Calculated properties

[r²SCAN+SOC] Mo3Pb (Pm-3n, cubic): N(E) within ~0.2 eV of EF = 0.607 states/eV per atom
[MACE-MPA-0 (machine-learned potential)] Mg6CdZnS8 (P4/mmm, tetragonal) (remark: without LO-TO splitting): top zone-centre optical mode = 330 cm-1
[hybrid DFT (HSE06)] δ-Al3Ni2, under +2.25% shear between [0001] and [11-20]: lowest zone-centre optic mode frequency (negative when imaginary) = 204.5 cm-1
[DFT (r2SCAN)] C5Sn3 (R3m, rhombohedral): lowest zone-centre optic mode frequency (negative when imaginary) = 69.85 cm-1
[DFT-PBEsol] CrTiSi3C5 (P3m1, trigonal), +1% biaxial strain in (0001), no Poisson relaxation: lowest zone-centre optic mode frequency (negative when imaginary) = 85.99 cm-1
[MS-B86bl] C15 GdNi2: N(E) within ~0.2 eV of EF = 0.456 states/eV per atom, largest local magnetic moment (spin contribution) = 6.872 Bohr magnetons
[MACE-MPA-0 (machine-learned potential)] Ba4Sc4AsP3 (I4mm, tetragonal): G_Hill = 8.87 GPa, Young's modulus E in the Hill approximation = 24.55 GPa, highest phonon frequency at q = 0 for the cell used in the calculation = 272.0 cm-1, enthalpy of mixing ΔH_mix from the P4/nmm end members BaScAs and BaScP = -5.004 meV atom⁻¹, Poisson's ratio (Voigt–Reuss–Hill average) = 0.383, polycrystalline P-wave velocity = 3.512 km/s
[LAK] Zn2GaAl (C2/m, monoclinic), at a pressure of 16 GPa: N(E) within ~0.2 eV of EF = 0.261 states/eV per atom, Fermi velocity averaged over the Fermi surface = 14.53 10⁵ m/s